First-principles data

## AgSnGaF6 (No. 143), (0001) in-plane biaxial strain of -1.5%
rev-vdW-DF2 results
energy relative to the unstrained cell: 2.319 meV/atom
mean in-plane stress, positive in tension: -1.512 GPa

## Cd5Hg3Se6Te2 (No. 160), -0.75% axial strain in the [1-100] direction
MACE-MPA-0 (machine-learned potential) results
energy relative to the unstrained cell: 0.207 meV/atom
uniaxial stress, positive in tension: -0.273 GPa

## Au8Zn2Al (C2/m), -3% biaxial strain in the (100) plane, other dimensions held
r²SCAN results
remark: doubtful
energy relative to the unstrained cell: 30.34 meV/atom

## Sr2CaGa2As4 (C2/m), -2.4% biaxial strain in the (001) plane
r²SCAN results
energy relative to the unstrained cell: 10.05 meV/atom
mean in-plane stress, positive in tension: -2.699 GPa

## Ag2HgGeSe4 (No. 31), (001) in-plane biaxial strain of +2%
PBEsol results
energy relative to the unstrained cell: 4.916 meV/atom
mean in-plane stress, positive in tension: 1.564 GPa

## Sr4Ga6O12S (No. 217), (001) in-plane biaxial strain of +0.75%
r²SCAN results
energy relative to the unstrained cell: 0.400 meV/atom
mean in-plane stress, positive in tension: 0.537 GPa

## Sn2Si4C3Ge3 (No. 25), (010) in-plane biaxial strain of +1%
r²SCAN results
energy relative to the unstrained cell: 2.198 meV/atom
mean in-plane stress, positive in tension: 2.133 GPa

## Sc4SbTe4 (No. 12), under uniaxial strain of +2% in the [001] direction, other dimensions fixed
PET-OMAD-S (machine-learned potential) results
energy relative to the unstrained cell: 2.207 meV/atom
uniaxial stress, positive in tension: 1.349 GPa

## C4H20B4Cl2N2O6 (No. 2), +1.6% axial strain in the [010] direction
rVV10 results
energy relative to the unstrained cell: 0.136 meV/atom
uniaxial stress, positive in tension: 0.287 GPa

## Nb2ZrSeTe5 (P3m1), +2.4% biaxial strain in the (0001) plane
r2SCAN+D3(BJ) results
remark: doubtful
energy relative to the unstrained cell: 10.03 meV/atom

## Ba2SeH2 (I4/mmm), +1.6% uniaxial strain along [100], other dimensions held
PBEsol results
energy relative to the unstrained cell: 1.310 meV/atom
uniaxial stress, positive in tension: 1.248 GPa

## Na2UO4 (No. 55), [100], [010] shear strain component = +4.5%
r2SCAN+D3(BJ)-ATM results
energy relative to the unstrained cell: 2.686 meV/atom
shear stress: 1.401 GPa